Simulation summary

wurtzite-structure GaN with 33.3% of its cation sites occupied by Yb, no applied stress, one quasirandom Ga₃₂Yb₁₆N₄₈ supercell, single-domain homogeneous reversal by way of the h-BN-type structure by HSE06 on r2SCAN+rVV10 geometries (remark: 4f levels left out) => calculated band gap E_g (at the transition state) 2.2 eV
tetragonal (P42/nmc) HfO2 with N on 3.12% of the anion sites and compensating vacancies on 1.56% of the O sites, clamped to the polar phase's (001) plane at +2% biaxial strain, in its own lowest orientation, Hf32O61N2 cell by LDA (remark: not checked against measurements; the tetragonal cell is distorted, and is tetragonal only on average) => calculated band gap E_g (counting any defect levels) 3.8 eV
1L-WSe₂/1L-MoSe₂/1L-WSe₂ (AbA BaB AbA), bottom-up stacking notation, uppercase anions, strained into a commensurate 1×1 cell by r2SCAN+rVV10 (remark: not checked against measurements) => calculated band gap E_g 1.2 eV
Ca-Si co-doped wurtzite Al₀.₆₇Sc₀.₃₃N with 2.08% Ca and 2.08% Si on the cation sites, zero stress, one Al₃₀Sc₁₆SiCaN₄₈ special quasirandom structure (SQS) by LDA (remark: the same calculation in HSE06 missed its lab check) => calculated band gap E_g (counting any defect levels) 3.3 eV
wurtzite AlN with Gd on 16.7% of the cation sites, (0001) film at +1% biaxial strain, one quasi-random Al40Gd8N48 cell by HSE06 on r2SCAN+rVV10 geometries (remark: this method missed its lab check; 4f levels left out) => calculated band gap E_g (counting any defect levels) 4.4 eV
(La, Nb) co-doped monoclinic ZrO₂ (P21/c) with 6.25% La and 6.25% Nb on the cation sites, zero stress, one Zr₂₈La₂Nb₂O₆₄ special quasirandom structure (SQS) by LDA (remark: not checked against measurements) => calculated band gap E_g (counting any defect levels) 3.1 eV
wurtzite-structure Al₀.₈₃Sc₀.₁₇N with 2.08% of its cation sites occupied by Lu, no applied stress, one quasirandom Al₃₉Sc₈LuN₄₈ supercell, lowest-energy route found for polarity inversion of 48 f.u., path unconstrained by HSE06 on r2SCAN+rVV10 geometries => calculated band gap E_g (at the transition state) 4.6 eV
rutile-structured TiO₂, (101) thin film commensurately strained to RuO₂, film space group P21/c by HSE06 on r2SCAN+rVV10 geometries (remark: not checked against measurements) => calculated band gap E_g 3.4 eV
monoclinic (P21/c) Hf0.5Zr0.5O2 with Si on 6.25% of the cation sites, stress-free, one quasi-random Hf15Zr15Si2O64 cell by HSE06 on r2SCAN+rVV10 geometries (remark: not checked against measurements) => calculated band gap E_g (counting any defect levels) 5.6 eV
monoclinic (P21/c) Hf0.5Zr0.5O2 with Mg on 3.12% of the cation sites and compensating vacancies on 1.56% of the O sites, clamped to the polar phase's (111) plane at +2% biaxial strain, in its own lowest orientation, one quasi-random Zr16Hf15MgO63 cell by HSE06 on r2SCAN+rVV10 geometries (remark: not checked against measurements) => calculated band gap E_g (counting any defect levels) 5.3 eV
monoclinic (P21/c) Hf0.75Zr0.25O2 with Sr on 6.25% of the cation sites and compensating vacancies on 3.12% of the O sites, stress-free, one quasi-random Hf23Zr7Sr2O62 cell by r2SCAN (remark: not checked against measurements) => calculated band gap E_g (counting any defect levels) 4.2 eV
(Al, F)-codoped Hf₀.₅Zr₀.₅O₂ in the antipolar Pbca structure (12.5% cation and 6.25% anion substitution, respectively), zero stress, one Hf₁₄Zr₁₄Al₄O₆₀F₄ special quasirandom structure (SQS) by HSE06 on r2SCAN+rVV10 geometries (remark: not checked against measurements) => calculated band gap E_g (counting any defect levels) 5.5 eV